DFT results

When an O vacancy near the interface of HfO2/SiO2 on Si0.75Ge0.25(001) strained to Si (0.7 Å into the amorphous SiO2 from interface 1, the upper (001) face of Si0.75Ge0.25 against SiO2, total charge 0, reaction: Si-Si + H2O → Si-OH + H-Si) is calculated with HSE (remark: one path at one site in one model; not checked against measurements), the barrier for the forward reaction is 0.67 eV, the ETS − EFS is 2.14 eV and the ΔE = E_final − E_initial is -1.47 eV.
We ran HSE on an N dangling bond (backed by three Ga) near the interface of HfO2 on GaN(0001) (1.2 Å into the GaN from interface 2, the N face, (000-1), of GaN against HfO2, total charge 0, reaction: N-H → bare N + H on a nearby anion) (remark: one path at one site in one model; not checked against measurements) and found that its barrier for the forward reaction is 2.04 eV, its ETS − EFS is 0.48 eV and its ΔE = E_final − E_initial is 1.55 eV.
When a Si dangling bond (backed by two Si and one Ge, a centre of the Pb family) near the interface of SiO₂ on Si₀.₅Ge₀.₅(001) strained to the silicon lattice (0.9 Å into the Si0.5Ge0.5 from interface 1, total charge 0, reaction: Si-F + H2O → Si-OH + HF) is calculated with HISS (remark: one path at one site in one model; the reactants have a lower arrangement; not checked against measurements), the barrier for the forward reaction is 0.95 eV and the ΔE = E_final − E_initial is -0.11 eV.
We ran RPBE on Si dangling bond with two Si and one O back bonds near the Si(001)/Al₂O₃ interface (0.6 Å into the Si from interface 2, the lower (001) face of Si against Al2O3, total charge 0, reaction: Si-H + H2O → Si-OH + H2) (remark: one path at one site in one model; not checked against measurements) and found that its barrier for the forward reaction is 1.16 eV, its ETS − EFS is 1.38 eV and its ΔE = E_final − E_initial is -0.22 eV.
We ran RPBE on a regular Si–O bond near the a-SiO₂/β-Ga₂O₃(2̄01) interface (1.7 Å into the amorphous SiO2 from interface 1, total charge 0, reaction: Si-O + H2 → Si-H + H-O) (remark: one path at one site in one model; the bonds that change differ from those named; an end point may not be fully relaxed; more than one step, with one saddle converged; the reactants have a lower arrangement; not checked against measurements) and found that its barrier for the forward reaction is 1.05 eV.
When an O dangling bond (backed by one Al) near the interface of amorphous Al2O3 on monolayer WSe2 (1.1 Å into the amorphous Al2O3 from interface 2, total charge 0, reaction: O-H + H′2 → O-H′ + HH′) is calculated with HSE06+D3(BJ) (remark: one path at one site in one model; not checked against measurements), the barrier for the forward reaction is 1.79 eV, the ETS − EFS is 1.79 eV and the ΔE = E_final − E_initial is 0.00 eV.
When a Ge DB backed by three Ge atoms near the Ge(001)/GeO₂ interface (1.5 Å into the Ge from interface 2, total charge 0, reaction: Ge• + HF → Ge-F + H) is calculated with HISS (remark: one path at one site in one model; the released atom ends up bonded, not free; not checked against measurements), the barrier for the forward reaction is 1.80 eV, the ETS − EFS is 0.62 eV and the ΔE = E_final − E_initial is 1.17 eV.
We ran r2SCAN+rVV10 on an As dangling bond (backed by one Al, one Ga and one In) near the interface of Al2O3 on As-terminated In0.5Ga0.5As(001) (1.1 Å into the In0.5Ga0.5As from interface 1, the upper As-terminated (001) face of In0.5Ga0.5As against Al2O3, total charge 0, reaction: As-H + H′2 → As-H′ + HH′) (remark: one path at one site in one model; an end point may not be fully relaxed; more than one step, with one saddle converged; not checked against measurements) and found that its barrier for the forward reaction is 0.71 eV.
We ran RPBE on a vacant O site near the boundary between a nitrided SiO₂ film and the polar faces of the 4H polytype of SiC (5.6 Å into the amorphous SiO2 from interface 1, the Si face, (0001), of 4H-SiC against nitrided SiO2, total charge 0, reaction: Si-Si + HF → Si-F + H-Si) (remark: one path at one site in one model; may include a change elsewhere in the stack; the climb out of an intermediate well exceeds this barrier; more than one step, with one saddle converged; not checked against measurements) and found that its barrier for the forward reaction is 1.57 eV.
We ran r²SCAN on a threefold-coordinated Si atom with one dangling bond and three O neighbours, near the interface between SiO₂ and Si₀.₇₅Ge₀.₂₅(110) strained to the Si lattice (4.3 Å into the amorphous SiO2 from interface 2, total charge 0, reaction: Si• + HCl → Si-Cl + H) (remark: one path at one site in one model; an end point may not be fully relaxed; a higher saddle may be missing; not checked against measurements) and found that its barrier for the forward reaction is 0.66 eV and its ETS − EFS is 1.49 eV.
We ran HISS on an O vacancy near the interface of Al2O3 on 4H-SiC(0001) (5.4 Å into the amorphous Al2O3 from interface 1, the Si face, (0001), of 4H-SiC against Al2O3, total charge +1, reaction: H in the O vacancy → the vacancy + H on a nearby anion) (remark: one path at one site in one model; not checked against measurements) and found that its barrier for the forward reaction is 2.54 eV.
We ran LC-ωPBE on an unsaturated bond on a Ga atom bonded to three N atoms, close to the interface of SiO₂ on the polar faces of GaN (0.7 Å into the GaN from interface 1, the Ga face, (0001), of GaN against SiO2, total charge 0, reaction: Ga• + HCl → Ga-Cl + H) (remark: one path at one site in one model; the released atom ends up bonded, not free; an end point may not be fully relaxed; more than one step, with one saddle converged; the path dips below its start; not checked against measurements) and found that its barrier for the forward reaction is 1.03 eV.
When an O dangling bond (backed by one Al) near the interface of amorphous Al2O3 on monolayer MoS2 (0.9 Å into the amorphous Al2O3 from interface 2, total charge 0, reaction: O-H + H′2 → O-H′ + HH′) is calculated with HSE06+D3(BJ) (remark: one path at one site in one model; not checked against measurements), the barrier for the forward reaction is 1.72 eV, the ETS − EFS is 1.72 eV and the ΔE = E_final − E_initial is 0.00 eV.
We ran HISS on a regular Si-Ge bond near the interface of SiO2 on Ge(001) (0.2 Å into the amorphous SiO2 from interface 2, total charge +1, reaction: Si-H-Ge → Si-Ge + H on a nearby anion) (remark: one path at one site in one model; an end point may not be fully relaxed; more than one step, with one saddle converged; not checked against measurements) and found that its barrier for the forward reaction is 1.30 eV.
When vacant O site near the boundary between Al₂O₃ and Al₀.₂₅Ga₀.₇₅N(0001) (2.7 Å into the amorphous Al2O3 from interface 1, the Ga face, (0001), of Al0.25Ga0.75N against Al2O3, total charge +2, reaction: H in the O vacancy + H on a nearby anion → the vacancy + H2) is calculated with HSE (remark: one path at one site in one model; not checked against measurements), the barrier for the forward reaction is 1.17 eV.
We ran HSE on an As dangling bond bonded to three Ga in the HfO₂/GaAs(110) interfacial region (1.2 Å into the GaAs from interface 2, the lower (110) face of GaAs against HfO2, total charge 0, reaction: As-H → bare As + H in a nearby bond) (remark: one path at one site in one model; the bonds that change differ from those named; not checked against measurements) and found that its barrier for the forward reaction is 1.44 eV, its ETS − EFS is 1.45 eV and its ΔE = E_final − E_initial is -0.01 eV.
We ran r2SCAN+rVV10 on a Si dangling bond (backed by two Si and one O) near the interface of SiO2 on Si(001) under 1.5% biaxial compression (0.7 Å into the Si from interface 2, total charge 0, reaction: Si• + H2 → Si-H + H) (remark: one path at one site in one model; the released atom ends up bonded, not free; the same calculation in HSE06 missed its lab check) and found that its barrier for the forward reaction is 0.39 eV, its ETS − EFS is 0.41 eV and its ΔE = E_final − E_initial is -0.02 eV.
When a Ge dangling bond (backed by three Ge) near the interface of HfO2 on Ge(001) (0.6 Å into the Ge from interface 1, the upper (001) face of Ge against HfO2, total charge 0, reaction: Ge• + HCl → Ge-Cl + H) is calculated with r2SCAN+rVV10 (remark: one path at one site in one model; the released atom ends up bonded, not free; an end point may not be fully relaxed; more than one step, with one saddle converged; the path dips below its start; not checked against measurements), the barrier for the forward reaction is 0.54 eV.
When a missing O atom near the interface of noncrystalline Al₂O₃ with the β-Ga₂O₃(2̄01) surface (1.4 Å into the amorphous Al2O3 from interface 1, total charge +2, reaction: H in the O vacancy + H on a nearby anion → the vacancy + H2) is calculated with HISS (remark: one path at one site in one model; not checked against measurements), the barrier for the forward reaction is 1.28 eV, the ETS − EFS is 0.47 eV and the ΔE = E_final − E_initial is 0.81 eV.
We ran r2SCAN+rVV10 on a regular Al-O bond near the interface of Al₂O₃-covered Ge(001) (0.9 Å into the amorphous Al2O3 from interface 1, the upper (001) face of Ge against Al2O3, total charge 0, reaction: Al-O + H2O → Al-OH + H-O) (remark: one path at one site in one model; an end point may not be fully relaxed; more than one step, with one saddle converged; the path dips below its start; not checked against measurements) and found that its barrier for the forward reaction is 0.56 eV.
When the •As(Ga2As) dangling bond near the Al₂O₃/GaAs(001) interface with As termination (1.2 Å into the GaAs from interface 1, the upper As-terminated (001) face of GaAs against Al2O3, total charge 0, reaction: As-H → bare As + H in a nearby bond) is calculated with RPBE (remark: one path at one site in one model; not checked against measurements), the barrier for the forward reaction is 0.96 eV.
We ran HISS on an N(Al)2(Ga) dangling-bond defect near the interfaces of SiO₂ with the polar faces of Al₀.₂₅Ga₀.₇₅N (0.8 Å into the Al0.25Ga0.75N from interface 2, the N face, (000-1), of Al0.25Ga0.75N against SiO2, total charge 0, reaction: N-H → bare N + H on a nearby anion) (remark: one path at one site in one model; not checked against measurements) and found that its barrier for the forward reaction is 1.26 eV.
When an O vacancy near the interface of amorphous SiO2 on monolayer MoS2 (4.5 Å into the amorphous SiO2 from interface 1, total charge 0, reaction: Si-Si + H2 → Si-H + H-Si) is calculated with HISS (remark: one path at one site in one model; may include a change elsewhere in the stack; not checked against measurements), the barrier for the forward reaction is 2.87 eV, the ETS − EFS is 3.13 eV and the ΔE = E_final − E_initial is -0.26 eV.
When a regular Si-Si bond near the interface of SiO2 on relaxed Si0.25Ge0.75(001) (0.7 Å into the Si0.25Ge0.75 from interface 2, total charge 0, reaction: Si-Si + H2O → Si-OH + H-Si) is calculated with HSE (remark: one path at one site in one model; the bonds that change differ from those named; the reactants have a lower arrangement; not checked against measurements), the barrier for the forward reaction is 1.89 eV and the ΔE = E_final − E_initial is 0.35 eV.
We ran HISS on a native O atom near the interface of HfO₂ on Si(001) (1.2 Å into the amorphous HfO2 from interface 2, the lower (001) face of Si against HfO2, total charge +1, reaction: H in a bond of the channel → H on the interface's O) (remark: one path at one site in one model; the reactants have a lower arrangement; not checked against measurements) and found that its barrier for the forward reaction is 1.35 eV and its ΔE = E_final − E_initial is -0.73 eV.
When V_O near the amorphous-Al₂O₃/ZnO(112̄0) interface (0.5 Å into the ZnO from interface 1, total charge +2, reaction: H in the O vacancy + H on a nearby anion → the vacancy + H2) is calculated with r²SCAN (remark: one path at one site in one model; the reactants have a lower arrangement; not checked against measurements), the barrier for the forward reaction is 0.89 eV and the ΔE = E_final − E_initial is 0.78 eV.
When C dangling bond with three C back-bonds near the SiO₂-on-diamond(111) interface (0.7 Å into the diamond from interface 2, total charge 0, reaction: C• + H2 → C-H + H) is calculated with LC-ωPBE (remark: one path at one site in one model; not checked against measurements), the barrier for the forward reaction is 0.54 eV, the ETS − EFS is 0.69 eV and the ΔE = E_final − E_initial is -0.14 eV.
We ran RPBE on an O vacancy near the interface of Si4O5N2 on Si(001) (0.8 Å into the amorphous Si4O5N2 from interface 1, total charge 0, reaction: among the atoms of Si-Si + HF, a step that breaks F-H and forms Si-F and Si-H) (remark: one path at one site in one model; a more direct path may be much lower; an end point may not be fully relaxed; may include a change elsewhere in the stack; the climb out of an intermediate well exceeds this barrier; more than one step, with one saddle converged; not checked against measurements) and found that its barrier for the forward reaction is 0.13 eV.
We ran r²SCAN on Si dangling bond with two Si and one O back bonds near the Si(001)/HfSiO₄ interface (0.6 Å into the Si from interface 2, the lower (001) face of Si against HfSiO4, total charge 0, reaction: Si-F + H2O → Si-OH + HF) (remark: one path at one site in one model; not checked against measurements) and found that its barrier for the forward reaction is 1.95 eV, its ETS − EFS is 1.03 eV and its ΔE = E_final − E_initial is 0.92 eV.
When the dangling orbital on indium coordinated by two P and one O in the vicinity of the interface that Al₂O₃ forms with the In-terminated (001) surface of InP (0.4 Å into the InP from interface 2, the lower cation-terminated (001) face of InP against Al2O3, total charge 0, reaction: In-H + H2O → In-OH + H2) is calculated with HISS (remark: one path at one site in one model; an end point may not be fully relaxed; not checked against measurements), the barrier for the forward reaction is 0.95 eV, the ETS − EFS is 1.25 eV and the ΔE = E_final − E_initial is -0.30 eV.
We ran r²SCAN on a vacant O site near the interface of (001)-oriented monoclinic ZrO₂ on amorphous SiO₂ (0.2 Å into the monoclinic ZrO2 from interface 1, total charge 0, reaction: the O vacancy + H2 → 2 H on its cations) (remark: one path at one site in one model; not checked against measurements) and found that its barrier for the forward reaction is 0.63 eV, its ETS − EFS is 1.60 eV and its ΔE = E_final − E_initial is -0.98 eV.
We ran HISS on an O vacancy near the interface of amorphous Hf0.5Zr0.5O2 on amorphous SiO2 (0.8 Å into the amorphous SiO2 from interface 1, total charge +1, reaction: H in the O vacancy → the vacancy + H on a nearby anion) (remark: one path at one site in one model; not checked against measurements) and found that its barrier for the forward reaction is 1.26 eV, its ETS − EFS is 1.94 eV and its ΔE = E_final − E_initial is -0.69 eV.